Simulation summary

Crystal & Space group & Case & Method & Remark & ΔE$_{sub}$ [eV] \\
\hline
InF3 & R-3c & Cd substituting for In, 1 in 8 & PBEsol & doubtful: it includes the strain energy of another functional's geometry & 4.1 \\
Hf$_3$N$_8$Si$_3$ & R3 & C-on-N substitution (CN) (next to 2 Si), sublattice concentration 1/16 & PBE & - & 3.1 \\
CuGaO$_4$Si & Cc & Pb-on-Cu substitution (PbCu), sublattice concentration 1/6 & r²SCAN & - & 0.4 \\
GeSi3O8 & P2/m & Al substituting for Ge, 1 in 4 & PET-OMAD-S (machine-learned potential) & - & -2.7 \\
Ag$_2$Si$_2$Sr & I4/mmm & As-on-Si substitution (AsSi), sublattice concentration 1/10 & PBE & - & -0.6 \\
Mg$_2$SSe & R3m & In-on-Mg substitution (InMg) (next to 3 S and 1 Se), sublattice concentration 1/14 & PBEsol & - & 2.6 \\
Mo$_4$SeTe$_7$ & P3m1 & Sb-on-Te substitution (SbTe) (site 3 of 7), sublattice concentration 1/21 & LDA & doubtful: it includes the strain energy of another functional's geometry & 1.0 \\
Al$_2$Pt & I4/mmm & Ag-on-Pt substitution (AgPt), doped at 1 in 8, biaxially strained by +1% in the (001) plane & PBE & doubtful: it includes the strain energy of another functional's geometry & 2.6 \\
Rh3Si2 & P-3m1 & Co substituting for Rh (12-fold site), 1 in 18 & r²SCAN+rVV10 & doubtful: it includes the strain energy of another functional's geometry & 1.1 \\
W3MoSi8 & Cmmm & Ta substituting for W (site 1 of 2), 1 in 9 & PBEsol & doubtful & -0.1 \\
InN$_4$Sc$_3$ & Cmmm & C-on-N substitution (CN) (next to 2 In and 4 Sc), sublattice concentration 1/16 & SevenNet-0 (machine-learned potential) & - & 2.6 \\
beta-Ti3Au & Pm-3n & In substituting for Au, 1 in 8 & r²SCAN & - & 0.8 \\
CdSSeZn & P3m1 & Cl-on-Se substitution (ClSe), sublattice concentration 1/9 & PET-OMAD-S (machine-learned potential) & - & -0.3 \\
cubic La2O3 & Ia-3 & Ba substituting for La (site 2 of 2), 1 in 16 & r²SCAN+D3(BJ) & - & 4.6 \\
MoN$_2$Ta & P$\bar{3}$m1 & Mn-on-Mo substitution (MnMo), sublattice concentration 1/9 & PBEsol & - & 0.8 \\
GeS$_4$Sn & I4$_1$/a & Al-on-Ge substitution (AlGe), sublattice concentration 1/10 & revPBE+D3(BJ) & doubtful: it includes the strain energy of another functional's geometry & -1.0 \\
Cu2ZnSnSe4 & I-42m & Pb substituting for Cu, 1 in 8 & PBE+D3 & doubtful: it includes the strain energy of another functional's geometry & 0.9 \\
LaYAl2O6 & R32 & Pb substituting for Al, 1 in 8 & PET-OMat-S (machine-learned potential) & - & 8.4 \\
Co$_3$IrSi$_4$ & R3 & Au-on-Ir substitution (AuIr), sublattice concentration 1/4 & LDA & doubtful: it includes the strain energy of another functional's geometry & 2.8 \\
HfZrSi2O8 & I-4m2 & Ge substituting for Si (site 1 of 2), 1 in 6 & PBE & - & 3.7 \\
SnSSe & P3m1 & As substituting for Se (site 1 of 2), 1 in 8 & PBE+D3(BJ) & doubtful & 1.5 \\
GaInSe$_2$ & P$\bar{3}$m1 & Zn-on-Ga substitution (ZnGa), doped at 1 in 8, biaxially strained by -1.2% in the (0001) plane & SevenNet-l3i5 (machine-learned potential) & doubtful: it includes the strain energy of another functional's geometry & 0.6 \\
SSe$_3$Ti$_2$ & P3m1 & Ta-on-Ti substitution (TaTi) (next to 6 Se), sublattice concentration 1/8 & MACE-MPA-0 (machine-learned potential) & doubtful: it includes the strain energy of another functional's geometry & 0.4 \\
CsCl-type AlIr & - & Fe-on-Al substitution (FeAl), sublattice concentration 1/16 & RPBE & doubtful: it includes the strain energy of another functional's geometry & 1.8 \\
O$_6$SnSr$_2$Zr & I4/m & Bi-on-Sr substitution (BiSr), sublattice concentration 1/6 & PBEsol & - & 6.0 \\
BNa$_3$P$_2$ & P2$_1$/c & Ge-on-P substitution (GeP) (site 2 of 2), sublattice concentration 1/8 & vdW-DF-cx & - & 1.9 \\
HfTiS4 & Pc & Cl substituting for S (site 4 of 4), 1 in 16 & PBE & doubtful: the cell isn't fully relaxed & -0.4 \\
FeNi$_6$Pt & P4/mmm & Ir-on-Pt substitution (IrPt), sublattice concentration 1/4 & PBE & - & 0.5 \\
Zr2AlC MAX phase & P63/mmc & S substituting for C, 1 in 8 & r²SCAN & - & -0.8 \\
MgSn2SSe2 & P-3m1 & Cl substituting for S, 1 in 4 & revPBE & doubtful: it includes the strain energy of another functional's geometry & 0.3 \\
GeHfO$_8$Sn$_2$ & Immm & In-on-Sn substitution (InSn), sublattice concentration 1/4 & PET-OMat-S (machine-learned potential) & - & 2.1 \\
Mo$_2$SSe$_3$ & P3m1 & Sb-on-Se substitution (SbSe) (site 1 of 3), sublattice concentration 1/12 & r²SCAN+D3(BJ) & - & 2.1 \\